Simulation summary

formula & space group & system & theory & remark & formation energy E_f [eV] \\
\hline
TiWCN & P3, No. 143 & neutral missing W atom (VW) (next to 3 C and 3 N), 36-atom supercell, referenced to the pure elements & r2SCAN+D3(BJ)-ATM+SOC & doubtful: it includes the strain energy of another functional's geometry & 6.20 \\
Ca₂Zn₄InGa₃ & P-4m2, No. 115 & neutral missing Zn atom (VZn) (site 1 of 3), 30-atom supercell, referenced to the pure elements & PET-OMAD-S (machine-learned potential) & - & 1.23 \\
CdHgSTe & P3m1, No. 156 & neutral missing S atom (VS) (site 2 of 3), 36-atom supercell, referenced to the pure elements & PBEsol & doubtful: a reported test of magnetic order or of stability may not show what is said of it & 1.62 \\
Ag₂SbTe₂Se & Cm, No. 8 & neutral missing Se atom (VSe), 36-atom supercell, referenced to the pure elements & r²SCAN & doubtful: it includes the strain energy of another functional's geometry & 0.82 \\
VMnAl₂ & P4/mmm, No. 123 & neutral interstitial He atom (Heᵢ), 32-atom supercell, referenced to the pure elements & r²SCAN & doubtful & 4.70 \\
K₅F₄Cl & R-3m, No. 166 & neutral missing K atom (VK) (site 2 of 3), 40-atom supercell, referenced to the pure elements & HSE06 & doubtful: it includes the strain energy of another functional's geometry & 5.57 \\
AgSn2TeSe3 & R-3m & neutral Ar interstitial, 28-atom cell, from the pure elements & PET-OMat-S (machine-learned potential) & - & 1.02 \\
CsTlIn₂I₄ & P2/m, No. 10 & neutral missing I atom (VI) (next to 1 Cs, 3 In and 2 Tl), 32-atom supercell, referenced to the pure elements & HSE06 & doubtful: it includes the strain energy of another functional's geometry & 2.62 \\
Au₉CuIn₂ & P4/mmm, No. 123 & neutral In on the Au site (InAu) (site 4 of 4), 24-atom supercell, referenced to the pure elements & HSE06 & doubtful: it includes the strain energy of another functional's geometry & -0.03 \\
La₄AgAl & P4/mmm, No. 123 & neutral Al on the La site (AlLa) (next to 4 Ag, 1 Al and 9 La), 24-atom supercell, referenced to the pure elements & r²SCAN & - & -0.18 \\
In₃PAsSb & Pm, No. 6 & neutral missing As atom (VAs) (site 2 of 2), 24-atom supercell, referenced to the pure elements & SevenNet-0 (machine-learned potential) & - & 1.59 \\
Ba₂UNiO₆ & Fm-3m, No. 225 & neutral missing U atom (VU), 40-atom supercell, referenced to the pure elements & r²SCAN & doubtful & 15.76 \\
Na₂Pd₃O₄ & Immm, No. 71 & neutral missing Na atom (VNa), 36-atom supercell, referenced to the pure elements & WC & doubtful: it includes the strain energy of another functional's geometry & 2.26 \\
La₂Co₃PtAs₄ & P-4m2, No. 115 & neutral Co on the La site (CoLa), 30-atom supercell, referenced to the pure elements & MACE-MPA-0 (machine-learned potential) & - & 4.98 \\
In2Ga6Se7S & P3m1 & neutral Se vacancy (site 3 of 7), 48-atom cell, from the pure elements & rVV10 & - & 2.67 \\
Nb₇Mo & P4/mmm, No. 123 & neutral Mo on the Nb site (MoNb) (site 1 of 4), 32-atom supercell, Mo-rich conditions & PET-MAD-S 1.6 (machine-learned potential) & - & -0.18 \\